Simulation summary

Compound & Space group & Case & Functional & Remark & Electron effective mass m* [m_e] & expt. \\
\hline
AuBr & I4$_{1}$/amd, No. 141 & at p = 6 GPa & PBE & - & 0.11 & - \\
rhombohedral RbGeI3 & R3m & +3% biaxial strain in the (10-10) plane & rSCAN & doubtful: the k-mesh, or the interpolation on it, may be too coarse & 0.36 & - \\
InN$_{8}$Sc$_{6}$Y & C2/m, No. 12 & - & r2SCAN & - & 0.31 & - \\
ZnTa2O6 & P42/mnm & - & PBEsol & - & 0.92 & - \\
AlNbO$_{6}$Sr$_{2}$ & P4/mmm, No. 123 & -3% isotropic strain within the (100) plane & r2SCAN & doubtful & 0.43 & - \\
ScCu2GaO4 & P-3m1 & at 12 GPa & r2SCAN & - & 0.51 & - \\
CdMgO$_{4}$Zn$_{2}$ & Amm2, No. 38 & +2.4% biaxial strain in (001), no Poisson relaxation & MS2 & - & 0.17 & - \\
MoSeTe & R3m, No. 160 & - & r2SCAN & - & 0.49 & - \\
BaO$_{6}$SrTi$_{2}$ & P4/mmm, No. 123 & - & PBEsol & - & 0.56 & - \\
GeHfO$_{8}$Zr$_{2}$ & Cm, No. 8 & in the unit cell of Zr$_{2}$TiGeO$_{8}$ & r2SCAN & - & 0.99 & - \\
Cu$_{2}$Se$_{4}$ZnZr & I-42m, No. 121 & - & PBE & - & 0.62 & - \\
AlCu$_{2}$InO$_{4}$ & P-3m1, No. 164 & - & PBE & - & 0.52 & - \\
O$_{2}$Sn & - & 2D sheet, -1% in-plane uniaxial strain perpendicular to the shortest lattice vector & PBEsol & - & 0.36 & - \\
Ga$_{3}$InO$_{6}$ & Cm, No. 8 & - & PBE & - & 0.18 & - \\
cubic Br$_{3}$CsGe & - & - & r2SCAN & - & 0.12 & - \\
GaInS$_{2}$ & P-6m2, No. 187 & +1% isotropic strain within the (0001) plane & PBE+D3(BJ) & - & 0.15 & - \\
AlAsIn$_{2}$P$_{2}$ & Imm2, No. 44 & - & PBEsol & - & 0.08 & - \\
Cs2Pb2Cl5Br & Cmmm & - & PBEsol & - & 0.27 & - \\
MnO$_{2}$ & P4$_{2}$nm, No. 102 & +0.5% strain applied along the [110] axis & PBE & - & 1.38 & - \\
CsCdF2I & Pmmm & (001) in-plane biaxial strain of -0.5% & PBE & - & 0.37 & - \\
CO$_{6}$Si$_{2}$ & C2, No. 5 & - & r2SCAN & - & 0.52 & - \\
AlO$_{3}$Sb & P4mm, No. 99 & in the unit cell of SbFeO$_{3}$ & rev-vdW-DF2 & - & 0.34 & - \\
AuBr$_{2}$Na & R-3m, No. 166 & - & r2SCAN & - & 0.27 & - \\
AlAs$_{2}$Ga$_{2}$P & Imm2, No. 44 & - & SCAN & doubtful & 0.35 & - \\
GaAl5P6 & Cm & -0.8% uniaxial strain along [010] & PBEsol & doubtful & 0.33 & - \\
Cl$_{2}$Li$_{5}$PS$_{4}$ & Amm2, No. 38 & +1.5% strain applied along the [010] axis & LDA & - & 1.19 & - \\
4H-CSi & - & +3% strain applied along the [0001] axis & PBEsol & - & 0.34 & unstrained CSi (4H, P63mc): electron mass 0.36 m_e (conductivity) \\
AlNbO4 & P21 & - & PBEsol+U & doubtful & 2.43 & - \\
NaCu7O4 & C2/m & - & PBE+D3(BJ) & - & 1.45 & - \\
InGaAl2O6 & R3 & at 2.5 GPa & rSCAN & - & 0.33 & - \\
AlInN$_{4}$Sc$_{2}$ & Cmmm, No. 65 & uniaxial [100] strain of +2%, laterally clamped & PBE & - & 0.20 & - \\
SiO2 & P6222 & +1% uniaxial strain along [0001] & PBEsol & - & 0.52 & SiO2 (amorphous): electron mass 0.5 m_e (film, tunnelling effective mass, thermally grown thin oxide, Fowler-Nordheim tunnelling) \\